Simulation summary

gas-phase fragmentation of the AlCl₂(NH₂)⁻ anion to AlCl₂⁻ and neutral NH₂ was studied in ωB97M-V//ωB97X-D3(BJ) (remark: not checked against measurements), where its fragmentation energy at 0 K equals 2.71 eV. the gas-phase dissociation 2-C4F6⁺ → CF3CCCF2 + F⁺ (parent molecule: hexafluoro-2-butyne) was studied in ωB97M-V//ωB97X-D3(BJ) (remark: not checked against measurements), where its fragmentation energy at 0 K equals 10.30 eV. the gas-phase dissociation HfF2Cl2 → HfFCl2 + F was studied in CCSD(T)//ωB97X-D3(BJ) (remark: not checked against measurements), where its bond dissociation energy (BDE) at 0 K equals 6.89 eV. Within TASK on r²SCAN geometries, SiGe (space group F-43m) doped with 7.3×10²⁰ cm⁻³ Bi occupying 3.12% of the Ge sublattice (ordered alloy, periodically repeated neutral dopants, lattice constants fixed at the undoped r2SCAN values, no SOC) (remark: the same calculation in HSE06 missed its lab check) is found to have a theoretical doping-induced band gap change between the host-like band edges of -0.090 eV. Within r2SCAN, a Ga atom (neighbours O at 1.82, 1.92, 1.94 and 1.95 Å; H at 1.77 Å; nearest metal Ga at 3.10 Å; 1.77 Å from the defect) at interstitial H (charge 0; as H on metal; nearest metals Ga at 1.8 Å, Ga at 2.3 Å, Ga at 2.7 Å, Ga at 3.0 Å and Ga at 3.0 Å) in amorphous-phase Ga₂O₃ (remark: a learned potential made the glass; this form is never the stable one in HSE06) is found to have a s-orbital spin population in the atom's PAW sphere of -0.005 electrons, an α minus β p-electron population in the atom's PAW sphere of 0.003 electrons and a local d spin magnetization in the PAW sphere of 0.019 electrons. The (Cᵢ + Nᵢ) complex in diamond cubic Si in #227 (charge 0, spin 1/2, about Cs symmetry, nucleus: Si with 1 C at 1.79 Å and 3 Si at 2.33 to 2.39 Å, 1.79 Å from the atom with the most spin) was studied in DD-PBE0 on HSE06 geometries, where its net unpaired spin inside the atomic Voronoi polyhedron equals 0.020 electrons. the loss of one F atom from adsorbed ZnF₂ to the Ru(0001) surface, leaving ZnF* and F* was studied in harmonic transition-state theory on RPBE//rev-vdW-DF2 (remark: no saddle was found on the path), where its lg(k_fwd/s⁻¹) at 200 °C equals 13.0, its lg(k_fwd/s⁻¹) at 300 °C equals 13.1, its lg(k_fwd/s⁻¹) at 400 °C equals 13.1, its log10 of the backward rate constant in site⁻¹ s⁻¹ at 300 °C and unit coverages equals 9.8 and its log10 of the reaction probability per incident gas molecule at 300 °C equals 0.0. Within r²SCAN+rVV10, 4-layer MoS₂ with AbA CaC BcB CbC stacking (stacking sequence read from the bottom up, capital letters denote anions) (remark: not checked against measurements) is found to have an interlayer binding energy per interface of 22.12 meV/Å², an electrostatic potential difference (vacuum above minus vacuum below) of 111.9 mV and a vertical 2D polarization (up is positive) of 0.991 pC/m. the gas-phase reaction WCp2H2 + HF → WCpH2F + CpH was studied in transition-state theory on CCSD(T)//PBE0-D3(BJ) (remark: not checked against measurements; the barrier from the reactants' complex may be much higher), where its log10 of the reaction frequency per molecule (s⁻¹) in 100 Pa of co-reactant at 200 °C equals -14.8, its log10 of the reaction frequency per molecule (s⁻¹) in 100 Pa of co-reactant at 300 °C equals -11.7 and its log10 of the reaction frequency per molecule (s⁻¹) in 100 Pa of co-reactant at 400 °C equals -9.5. A Ga atom (bonded to 4 O; 2.39 Å from the defect) at interstitial H (charge -1; as a hydroxyl; nearest metals Ga at 2.4 Å, In at 2.8 Å, In at 3.0 Å, In at 3.1 Å and In at 3.1 Å) in amorphous In-Ga-Zn oxide (In:Ga:Zn = 10:1:1) was studied in r2SCAN (remark: not checked against measurements; a learned potential made the glass; metals trap two of the electrons, and in HSE06 such forms are almost never as stable as charge +1; includes a lasting rearrangement of the glass; without the cell's charged background, about 0.2 eV higher per unit of positive charge; with the core hole its sign may differ), where its initial-state Ga 1s core-level binding energy shift relative to the Ga average in the defect-free film equals 0.58 eV and its initial-state Ga 1s core-level binding energy shift relative to the same atom in the defect-free structure equals 0.43 eV. near-interfacial O_i defect in an a-Al₂O₃/a-InGaZnO₄ stack (5.3 Å into the amorphous InGaZnO4 from interface 2, bonded to 1 Ga + 1 O + 1 Zn at charge +2, bonded to 1 Ga + 2 In at charge -2, Fermi level at the VBM of amorphous InGaZnO4, against O2 molecules) was studied in HSE06 (remark: one site in one model; the defect moves or rebonds away from this site; its depth differs with its charge; not checked against measurements), where its defect formation energy in charge state +2 equals -1.30 eV. Within r²SCAN on r²SCAN+rVV10 geometries, a surface Al atom (bonded to 4 O; 3.1 Å below the adsorbate-free surface's top heavy atom) beside reacted Mo(NMe2)4 (turned into C8H25MoN4 (with H from the slab, on O)) on a-Al₂O₃ with OH coverage of 7.2 nm⁻² (adsorbed at a surface density of 0.90 × 10¹⁴ per cm²) (remark: one small patch, and a learned potential made the glass; the surface is metastable, as it has a lower form; other products may be lower) is found to have a ground-state partial charge on Al from Bader analysis of 2.48 e and a Bader charge of Al with the core hole (hole charge included) of 2.93 e. the Σ9 (552)/(-1-12)[1-10] asymmetric tilt grain boundary in bcc Nb was studied in PBEsol + Landauer transport (remark: the same calculation in r2SCAN missed its lab check), where its Sharvin-corrected specific resistance equals 0.545 fΩ m², its mean reflection coefficient for electrons arriving from the (552) grain equals 50.6 %, its mean reflection coefficient for electrons arriving from the (-1-12) grain equals 51.0 % and its area-normalised Landauer conductance, G/A equals 0.9316 ×10¹⁵ S/m². Within r²SCAN-D4//ωB97X-D3(BJ), the gas-phase dissociative ionization e⁻ + SiF(OEt) → Si(OEt)⁺ + F + 2 e⁻ (remark: not checked against measurements) is found to have a 0 K thermochemical threshold energy of 12.64 eV. the reaction Ru(EtCp)* + H* → Ru* + EtCpH* on Ru/Si-terminated CsCl-type RuSi(110) (EtCpH: 1-ethylcyclopentadiene) was studied in harmonic transition-state theory on rev-vdW-DF2 (remark: this method missed its lab check on barriers; the saddle has no imaginary mode on a rigid slab; close to its periodic image, so may depend on the cell's size; the saddle is only one stage's, and another may be higher; the barrier may be too low, as DFT didn't follow the whole path; DFT didn't follow the whole path), where its log10 of the forward reaction rate per site in s⁻¹ at unit coverages and 200 °C equals -17.9, its log10 of the forward reaction rate per site in s⁻¹ at unit coverages and 300 °C equals -12.9, its log10 of the forward reaction rate per site in s⁻¹ at unit coverages and 400 °C equals -9.4 and its log10 of the backward rate constant in site⁻¹ s⁻¹ at 300 °C and unit coverages equals 1.9. Within rev-vdW-DF2, Ru_5 on the α-cristobalite SiO₂(101) surface, surface F concentration 4.9 nm⁻² (lowest total energy among the structures sampled, no cluster-surface reaction) (remark: the same calculation in r2SCAN+rVV10 missed its lab check; rests on an intact structure that is metastable against reacting with the surface) is found to have a per-atom energy with the bulk metal as zero of 3.25 eV, an average binding energy per atom of the supported cluster, free-atom reference (positive = bound) of 3.91 eV and an energy required to break up into separate 3- and 2-atom clusters on the surface of 6.22 eV. Within HISS, H interstitial in low-density amorphous InGaZnO₄ (5.24 g/cm³) (remark: a learned potential made the glass; not checked against measurements; some of its traps are shallow in r2SCAN, and may ionise in a larger cell) is found to have a sample-to-sample standard deviation of the ε(+1/-1) charge transition level, each charge state at its most stable site of 0.20 eV. Within PBEsol + Landauer transport, the (31-41) twin boundary in hcp Ti (remark: the same calculation in r2SCAN missed its lab check; may depend on the cell's size; its magnetic state is unsure) is found to have a spin-up specific resistance of 5.42 fΩ m² and a spin-resolved specific resistance (spin down) of 5.42 fΩ m². Within optB88-vdW//rev-vdW-DF2, O transfer from adsorbed CO₂ to the Mo/Si-terminated tetragonal MoSi₂(110) surface to give CO* and O* (remark: the same calculation in rev-vdW-DF2 missed its lab check) is found to have a reaction barrier measured from the adsorbed reactant of 0.22 eV and a TS energy vs. gas-phase reactant of -0.72 eV. Within ωB97X-D3(BJ), the saddle point for the gas-phase GeCl₄ + SiH₂I₂ → GeCl₃I + SiH₂ClI ligand-exchange reaction (reaction path with spin multiplicity 1) is found to have a r(Si–Cl) for the bond being formed of 2.39 angstrom and a Mayer's bond order for the nascent silicon-chlorine bond of 0.62. 3C-SiC (F-43m) with P on 0.926% of the Si sites (4.5×10²⁰ cm⁻³) (periodic array of neutral dopants, at the undoped r2SCAN lattice, no spin-orbit coupling) was studied in r2SCAN (remark: not checked against measurements), where its Fermi level position with respect to the conduction band edge (E_F − E_c) equals 0.299 eV. A free-standing 1.42 nm thick (111) film of Ag in Fm-3m (6 atomic layers) was studied in r2SCAN, where its Fermi-level DOS per atom equals 0.270 states/(eV atom). Within LAK on r²SCAN geometries, a Ga atom (bonded to 5 O; 2.85 Å from the defect) at interstitial H (charge -1; as H on metal; nearest metals Ga at 1.6 Å, Ga at 1.7 Å, Ga at 2.9 Å, Ga at 3.1 Å and Ga at 3.2 Å) in amorphous multicomponent oxide with In, Ga and Zn cations in a mole ratio of 1:4:1 (remark: such values missed their lab check; a learned potential made the glass; usually not the lowest form at this charge) is found to have a ⁷¹Ga quadrupolar coupling constant C_Q of 9.2 MHz. An O atom (bonded to 1 In, 1 Ga and 2 Zn; 2.99 Å from the defect) at interstitial H (charge -1; as H on metal; nearest metals Ga at 1.6 Å, Zn at 2.1 Å, In at 2.7 Å, Zn at 3.2 Å and Ga at 3.3 Å) in amorphous multicomponent oxide with In, Ga and Zn cations in a mole ratio of 1:3:6 was studied in r2SCAN (remark: such values missed their lab check; a learned potential made the glass; usually not the lowest form at this charge; includes a lasting rearrangement of the glass), where its nuclear quadrupole coupling constant C_Q of ¹⁷O equals -3.48 MHz and its η (EFG) equals 0.78.